Calculated properties

compound & space group & case & theory & remark & result \\
\hline
Ba4Ru3O10 & Cmce & Cl at the O position (site 1 of 4), 1 in 20 & MACE-MPA-0 (machine-learned potential) & - & substitution energy E_sub 1.47 eV \\
Mg14GaSn & P-6m2 & neutral Mg vacancy (next to 1 Ga, 10 Mg and 1 Sn), 32-atom cell & MS-PBEl & - & near-Fermi-level density of states (DOS, window half-width ≈ 0.4 eV) 0.409 states/eV per atom \\
Ti3V & - & (110) film, about 11 Å thick & HSE06 & - & computed band gap E_g 0.00 eV \\
LiRhS2 & P-3m1 & - & HSE06 & - & computed min. direct gap 2.154 eV \\
Nb4ZnSnC2 & P-6m2 & Cu at the Zn position, 1 in 4 & HSE03 & - & near-Fermi-level density of states (DOS, window half-width ≈ 0.4 eV) 0.406 states/eV per atom \\
LaScNi2Si2 & - & (11-20)-oriented slab, about 8 Å thick (on the ordered crystal's own axes), with Y for the outermost La & HSE06 & - & work function Φ 4.23 eV \\
Hf4SSeTe6 & Pm & neutral Hf vacancy (site 4 of 4), 24-atom cell, from the pure elements & HSE06+D3(BJ) & doubtful: it includes the strain energy of another functional's geometry & formation energy 4.17 eV \\
MgMnBi2S4Br2 & C2/m & neutral Br-on-S antisite defect (3-fold site), 30-atom cell & HSE06 & not the ground state & computed max. energy gap near E_F 1.360 eV; computed E_LUMO − E_HOMO 0.545 eV; net magnetic moment of the simulation cell (spin only) 14 μB; largest on-site spin moment 4.545 μB \\
Hf2GaAs3 & P-4m2 & Al at the Ga position, 1 in 8 & PBEsol & - & substitution energy E_sub 0.00 eV \\
LaYInGa & P4mm & (110) surface, 7.8 Å film & PBEsol & - & computed band gap E_g 0.00 eV \\
Cd3Zn2S3Se2 & Imm2 & (100)-oriented surface, 4.0 Å film & r2SCAN+rVV10 & - & conduction band minimum below the vacuum level 3.55 eV \\
Mg6Ag2Ga & P-3m1 & neutral Ag-on-Mg antisite defect (next to 4 Ag, 3 Ga and 7 Mg), 36-atom cell & r²SCAN & - & mean outward displacement of first-shell atoms from the defect site -0.014 Å; largest atomic shift in the host crystal 0.258 Å \\
CaAuAl2 & Cmcm & Zn at the Al position, 1 in 16 & PET-OMAD-S (machine-learned potential) & - & substitution energy E_sub 0.23 eV \\
Pt10CdSbSi2 & I4/mmm & - & r²SCAN & - & heat of formation -0.50 eV per atom \\
Ca2AsH & P4/nmm & (001)-oriented surface, 8.1 Å film & LDA & - & valence band maximum below the vacuum level 3.18 eV \\
Ca2PdCuAl4 & Amm2 & (010)-oriented surface, 10.4 Å film & HSE06 & - & computed band gap E_g 0.00 eV \\